Task: estimate the RPBE//rev-vdW-DF2 result for an adlayer of atomic Si on Ni/Si-terminated NiSi(010) (axes b < a < c) (slab cell with a surface area of 1.16 nm²) (remark: not checked against measurements; lies above a mixture of thinner and denser layers in rev-vdW-DF2).
Answer: mean formation energy per adsorbate at 10.4 per nm², against SiH₄(g) and H₂(g) -0.09 eV

Task: estimate the optB88-vdW//rev-vdW-DF2 result for an adlayer of atomic Cl on Si-terminated tetragonal WSi2(112) (1.24 nm² cell) (remark: not checked against measurements; the surface itself rearranges; may be far too high, as forms that rebuild the surface were set aside).
Answer: adlayer formation energy per adsorbate at 12.9/nm², with gas-phase Cl₂ as the reference state -1.54 eV and adlayer formation energy per adsorbate at 14.5/nm², with gas-phase Cl₂ as the reference state -0.88 eV

Task: estimate the RPBE//rev-vdW-DF2 result for an adlayer of SiH on Ni-terminated δ-Ni2Si(100) (axes b < a < c) (1.05 nm² cell) (remark: not checked against measurements; the surface itself rearranges; at best metastable in rev-vdW-DF2).
Answer: mean formation energy per adsorbate at 17.2 per nm², against SiH₄(g) and H₂(g) 0.25 eV

Task: estimate the rev-vdW-DF2 result for an adlayer of N(CH3)2 on Al-terminated Al3Ta(110) (1.4 nm² cell) (remark: not checked against measurements; a forced packing, past saturation).
Answer: mean energy of formation per adspecies at a surface density of 6.5 nm⁻², relative to CH₄(g), NH₃(g) and H₂(g) 1.64 eV

Task: estimate the optB88-vdW//rev-vdW-DF2 result for an adlayer of CHC on Al/Ir-terminated IrAl(110) (1.02 nm² cell) (remark: not checked against measurements).
Answer: mean formation energy per adsorbate at 6.8 per nm², against CH₄(g) and H₂(g) 3.42 eV, mean formation energy per adsorbate at 7.8 per nm², against CH₄(g) and H₂(g) 3.51 eV, mean formation energy per adsorbate at 8.8 per nm², against CH₄(g) and H₂(g) 3.66 eV and mean formation energy per adsorbate at 9.8 per nm², against CH₄(g) and H₂(g) 3.80 eV

Q: What does r²SCAN+rVV10//rev-vdW-DF2 give for an adlayer of Me-amd on Si-terminated IrSi(011) (axes b < a < c) (1.57 nm² cell, Me-amd: N,N'-dimethylacetamidinate) (remark: not checked against measurements; a forced packing, past saturation)?
A: The mean energy of formation per adspecies at a surface density of 4.4 nm⁻², relative to CH₄(g), NH₃(g) and H₂(g) is 3.97 eV and the mean energy of formation per adspecies at a surface density of 5.1 nm⁻², relative to CH₄(g), NH₃(g) and H₂(g) is 4.37 eV.

Q: What does optB88-vdW//rev-vdW-DF2 give for Ru(101̄1) bearing an acac adlayer (1.59 nm² cell, acac: acetylacetonate) (remark: not checked against measurements)?
A: The mean energy of formation per adspecies at a surface density of 0.6 nm⁻², relative to CH₄(g), H₂O(g) and H₂(g) is 2.92 eV, the mean energy of formation per adspecies at a surface density of 1.3 nm⁻², relative to CH₄(g), H₂O(g) and H₂(g) is 2.93 eV, the mean energy of formation per adspecies at a surface density of 1.9 nm⁻², relative to CH₄(g), H₂O(g) and H₂(g) is 2.92 eV, the mean energy of formation per adspecies at a surface density of 2.5 nm⁻², relative to CH₄(g), H₂O(g) and H₂(g) is 3.18 eV, the mean energy of formation per adspecies at a surface density of 3.2 nm⁻², relative to CH₄(g), H₂O(g) and H₂(g) is 3.41 eV and the mean energy of formation per adspecies at a surface density of 3.8 nm⁻², relative to CH₄(g), H₂O(g) and H₂(g) is 3.80 eV.

Task: estimate the optB88-vdW//rev-vdW-DF2 result for CHC adlayer/TiSi(210) (Si-terminated, b < c < a) (slab cell with a surface area of 0.97 nm²) (remark: not checked against measurements; the surface itself rearranges).
Answer: mean formation energy per adsorbate at 6.2 per nm², against CH₄(g) and H₂(g) 3.13 eV, mean formation energy per adsorbate at 7.2 per nm², against CH₄(g) and H₂(g) 3.23 eV and mean formation energy per adsorbate at 9.2 per nm², against CH₄(g) and H₂(g) 3.38 eV

Task: estimate the r²SCAN+rVV10//rev-vdW-DF2 result for an adlayer of atomic Al on Ni(111) (0.85 nm² cell) (remark: not checked against measurements; at best metastable in rev-vdW-DF2; lies above a mixture of thinner and denser layers in rev-vdW-DF2).
Answer: mean formation energy per adsorbate under Al-rich conditions (μ_Al of the bulk solid) at 16.5 nm⁻² -0.61 eV

Task: estimate the RPBE//rev-vdW-DF2 result for SiF on W(110) (slab cell with a surface area of 1.14 nm²).
Answer: mean energy of formation per adspecies at a surface density of 0.9 nm⁻², relative to HF(g), SiH₄(g) and H₂(g) -2.41 eV, mean energy of formation per adspecies at a surface density of 2.6 nm⁻², relative to HF(g), SiH₄(g) and H₂(g) -2.43 eV, mean energy of formation per adspecies at a surface density of 5.3 nm⁻², relative to HF(g), SiH₄(g) and H₂(g) -2.35 eV, mean energy of formation per adspecies at a surface density of 7.9 nm⁻², relative to HF(g), SiH₄(g) and H₂(g) -2.24 eV, mean energy of formation per adspecies at a surface density of 8.8 nm⁻², relative to HF(g), SiH₄(g) and H₂(g) -2.16 eV and mean energy of formation per adspecies at a surface density of 10.5 nm⁻², relative to HF(g), SiH₄(g) and H₂(g) -2.03 eV

Task: estimate the rev-vdW-DF2 result for a Cp overlayer on the (321) face of molybdenum (slab cell with a surface area of 1.67 nm²) (remark: not checked against measurements).
Answer: mean formation energy per adsorbate at 0.6 per nm², against CH₄(g) and H₂(g) 3.09 eV, mean formation energy per adsorbate at 1.2 per nm², against CH₄(g) and H₂(g) 3.27 eV, mean formation energy per adsorbate at 1.8 per nm², against CH₄(g) and H₂(g) 3.33 eV, mean formation energy per adsorbate at 2.4 per nm², against CH₄(g) and H₂(g) 3.39 eV, mean formation energy per adsorbate at 3.0 per nm², against CH₄(g) and H₂(g) 3.56 eV and mean formation energy per adsorbate at 3.6 per nm², against CH₄(g) and H₂(g) 3.85 eV

Q: What does optB88-vdW//rev-vdW-DF2 give for I adlayer on the Al-terminated θ-CuAl₂(001) surface (slab cell with a surface area of 1.46 nm²) (remark: not checked against measurements)?
A: The adlayer formation energy per adsorbate at 6.2/nm², with gas-phase I2 as the reference state is -1.69 eV and the adlayer formation energy per adsorbate at 6.8/nm², with gas-phase I2 as the reference state is -1.55 eV.

Task: estimate the optB88-vdW//rev-vdW-DF2 result for an adsorbed layer of (CH₃)₃CN on Si-terminated NbSi₂(101̄2) (slab cell with a surface area of 1.53 nm²) (remark: not checked against measurements; the surface itself rearranges; may be far too high, as forms that rebuild the surface were set aside).
Answer: mean energy of formation per adspecies at a surface density of 4.6 nm⁻², relative to CH₄(g), NH₃(g) and H₂(g) 2.62 eV

Q: What does optB88-vdW//rev-vdW-DF2 give for an adlayer of NH2 on Si-terminated HfSi(210) (axes b < c < a) (1.07 nm² cell) (remark: not checked against measurements; lies above a mixture of thinner and denser layers in rev-vdW-DF2)?
A: The mean formation energy per adsorbate at 14.0 per nm², against NH₃(g) and H₂(g) is -0.21 eV.

Q: What does rev-vdW-DF2 give for an adlayer of CH3O on Ir(211) (1.09 nm² cell) (remark: the surface itself rearranges; a forced packing, past saturation)?
A: The mean energy of formation per adspecies at a surface density of 13.7 nm⁻², relative to CH₄(g), H₂O(g) and H₂(g) is 1.93 eV.

Task: estimate the r²SCAN+rVV10//rev-vdW-DF2 result for atomic O overlayer on the Co-Si co-terminated (110) face of CoSi₂ (slab cell with a surface area of 1.21 nm²) (remark: not checked against measurements; the surface itself rearranges; at best metastable in rev-vdW-DF2; may be far too high, as forms that rebuild the surface were set aside).
Answer: adlayer formation energy per adsorbate at 17.3/nm², with gas-phase O₂ as the reference state -3.65 eV

Q: What does RPBE//rev-vdW-DF2 give for acac adlayer on mixed Co/Si-terminated CoSi(100) (1.56 nm² cell, acac: acetylacetonate) (remark: not checked against measurements)?
A: The mean energy of formation per adspecies at a surface density of 5.1 nm⁻², relative to CH₄(g), H₂O(g) and H₂(g) is 7.64 eV.

Task: estimate the r²SCAN+rVV10//rev-vdW-DF2 result for the Si-terminated ZrSi₂(021) surface with an adsorbed CN layer (lattice constants c < a < b) (slab cell with a surface area of 0.92 nm²) (remark: not checked against measurements; the surface itself rearranges; at best metastable in rev-vdW-DF2; lies above a mixture of thinner and denser layers in rev-vdW-DF2; may be far too high, as forms that rebuild the surface were set aside).
Answer: mean energy of formation per adspecies at a surface density of 10.9 nm⁻², relative to CH₄(g), NH₃(g) and H₂(g) 2.85 eV and mean energy of formation per adspecies at a surface density of 14.2 nm⁻², relative to CH₄(g), NH₃(g) and H₂(g) 2.71 eV

Task: estimate the optB88-vdW//rev-vdW-DF2 result for an adlayer of Al(CH3) on Co(0001) (0.85 nm² cell) (remark: not checked against measurements; at best metastable in rev-vdW-DF2; a forced packing, past saturation).
Answer: integral formation energy per adsorbate at 11.8 nm⁻², Al(s)/CH₄(g)/H₂(g) references 0.03 eV

Q: What does rev-vdW-DF2 give for an adlayer of CHC on N-terminated ε-TaN(10-11) (1.12 nm² cell) (remark: not checked against measurements)?
A: The mean formation energy per adsorbate at 7.1 per nm², against CH₄(g) and H₂(g) is 3.09 eV.

Task: estimate the optB88-vdW//rev-vdW-DF2 result for an adlayer of Cp on Si-terminated C54-TiSi2(111) (slab cell with a surface area of 1.82 nm²) (remark: not checked against measurements; the surface itself rearranges; at best metastable in rev-vdW-DF2).
Answer: mean formation energy per adsorbate at 5.5 per nm², against CH₄(g) and H₂(g) 6.04 eV

Task: estimate the r²SCAN+rVV10//rev-vdW-DF2 result for CH₂CHCH₂* on Al/Co-terminated CoAl(110) (slab cell with a surface area of 0.91 nm²) (remark: not checked against measurements; the slab's lower magnetic state isn't used).
Answer: mean formation energy per adsorbate at 1.1 per nm², against CH₄(g) and H₂(g) 2.15 eV, mean formation energy per adsorbate at 2.2 per nm², against CH₄(g) and H₂(g) 2.13 eV, mean formation energy per adsorbate at 3.3 per nm², against CH₄(g) and H₂(g) 2.18 eV and mean formation energy per adsorbate at 6.6 per nm², against CH₄(g) and H₂(g) 3.25 eV

Task: estimate the RPBE//rev-vdW-DF2 result for an adlayer of atomic N on Sc/Si-terminated ScSi(010) (axes c < a < b) (1.16 nm² cell) (remark: not checked against measurements; the surface itself rearranges).
Answer: adlayer formation energy per adsorbate at 14.6/nm², with gas-phase N₂ as the reference state -0.88 eV and adlayer formation energy per adsorbate at 15.5/nm², with gas-phase N₂ as the reference state -0.84 eV

Q: What does RPBE//rev-vdW-DF2 give for an adlayer of atomic N on Si-terminated MnP-type RhSi(011) (axes b < a < c) (slab cell with a surface area of 1.58 nm²) (remark: not checked against measurements; the surface itself rearranges)?
A: The adlayer formation energy per adsorbate at 10.1/nm², with gas-phase N₂ as the reference state is 0.94 eV.

Q: What does r²SCAN+rVV10//rev-vdW-DF2 give for the N(CH₃)₂ adsorbate layer on the mixed Mo–N termination of β-Mo₂N(001) (slab cell with a surface area of 1.08 nm²) (remark: not checked against measurements)?
A: The mean energy of formation per adspecies at a surface density of 0.9 nm⁻², relative to CH₄(g), NH₃(g) and H₂(g) is 0.91 eV, the mean energy of formation per adspecies at a surface density of 1.9 nm⁻², relative to CH₄(g), NH₃(g) and H₂(g) is 0.91 eV, the mean energy of formation per adspecies at a surface density of 2.8 nm⁻², relative to CH₄(g), NH₃(g) and H₂(g) is 0.94 eV, the mean energy of formation per adspecies at a surface density of 3.7 nm⁻², relative to CH₄(g), NH₃(g) and H₂(g) is 0.93 eV, the mean energy of formation per adspecies at a surface density of 4.6 nm⁻², relative to CH₄(g), NH₃(g) and H₂(g) is 1.04 eV and the mean energy of formation per adspecies at a surface density of 5.6 nm⁻², relative to CH₄(g), NH₃(g) and H₂(g) is 1.19 eV.

Q: What does RPBE//rev-vdW-DF2 give for CH₃C on Rh(111) (slab cell with a surface area of 1.01 nm²)?
A: The mean formation energy per adsorbate at 8.9 per nm², against CH₄(g) and H₂(g) is 2.11 eV and the mean formation energy per adsorbate at 9.9 per nm², against CH₄(g) and H₂(g) is 2.35 eV.

Q: What does r²SCAN+rVV10//rev-vdW-DF2 give for an adlayer of atomic O on Al/Sc-terminated Al3Sc(111) (1.16 nm² cell) (remark: not checked against measurements)?
A: The adlayer formation energy per adsorbate at 0.9/nm², with gas-phase O₂ as the reference state is -4.75 eV and the adlayer formation energy per adsorbate at 13.8/nm², with gas-phase O₂ as the reference state is -5.02 eV.

Q: What does rev-vdW-DF2 give for atomic H overlayer on the Hf-N co-terminated (100) face of HfN (slab cell with a surface area of 1.03 nm²) (remark: not checked against measurements; the program warned about an electronic state)?
A: The adlayer formation energy per adsorbate at 1.0/nm², with gas-phase H₂ as the reference state is -0.36 eV, the adlayer formation energy per adsorbate at 3.9/nm², with gas-phase H₂ as the reference state is -0.27 eV, the adlayer formation energy per adsorbate at 9.7/nm², with gas-phase H₂ as the reference state is -0.24 eV, the adlayer formation energy per adsorbate at 11.7/nm², with gas-phase H₂ as the reference state is -0.24 eV, the adlayer formation energy per adsorbate at 13.6/nm², with gas-phase H₂ as the reference state is -0.24 eV and the adlayer formation energy per adsorbate at 15.6/nm², with gas-phase H₂ as the reference state is -0.24 eV.

Task: estimate the r²SCAN+rVV10//rev-vdW-DF2 result for CH₃O adsorbed on Al-terminated γ-TiAl(110) (slab cell with a surface area of 1.37 nm²) (remark: not checked against measurements; at best metastable in rev-vdW-DF2; may be far too high, as forms that rebuild the surface were set aside; the slab's lower magnetic state isn't used).
Answer: mean energy of formation per adspecies at a surface density of 17.5 nm⁻², relative to CH₄(g), H₂O(g) and H₂(g) 1.51 eV

Task: estimate the optB88-vdW//rev-vdW-DF2 result for the C(ads) layer on the Mo/Si-terminated (110) facet of tetragonal MoSi₂ (slab cell with a surface area of 1.25 nm²) (remark: not checked against measurements; the surface itself rearranges; lies above a mixture of thinner and denser layers in rev-vdW-DF2; may be far too high, as forms that rebuild the surface were set aside).
Answer: mean formation energy per adsorbate at 8.0 per nm², against CH₄(g) and H₂(g) 2.41 eV

Task: estimate the rev-vdW-DF2 result for an adlayer of N(CH3)2 on Si-terminated Mo5Si3(110) (1.01 nm² cell) (remark: not checked against measurements).
Answer: mean energy of formation per adspecies at a surface density of 1.0 nm⁻², relative to CH₄(g), NH₃(g) and H₂(g) 0.56 eV, mean energy of formation per adspecies at a surface density of 2.0 nm⁻², relative to CH₄(g), NH₃(g) and H₂(g) 0.77 eV, mean energy of formation per adspecies at a surface density of 3.0 nm⁻², relative to CH₄(g), NH₃(g) and H₂(g) 0.92 eV, mean energy of formation per adspecies at a surface density of 4.0 nm⁻², relative to CH₄(g), NH₃(g) and H₂(g) 1.01 eV, mean energy of formation per adspecies at a surface density of 5.0 nm⁻², relative to CH₄(g), NH₃(g) and H₂(g) 1.15 eV and mean energy of formation per adspecies at a surface density of 6.0 nm⁻², relative to CH₄(g), NH₃(g) and H₂(g) 1.54 eV

Q: What does rev-vdW-DF2 give for atomic tantalum adsorbed as a layer on Si-terminated TaSi₂(101̄2) (slab cell with a surface area of 1.53 nm²) (remark: not checked against measurements; the surface itself rearranges; may be far too high, as forms that rebuild the surface were set aside)?
A: The mean formation energy per adsorbate under Ta-rich conditions (μ_Ta of the bulk solid) at 17.0 nm⁻² is 0.35 eV and the mean formation energy per adsorbate under Ta-rich conditions (μ_Ta of the bulk solid) at 17.7 nm⁻² is 0.37 eV.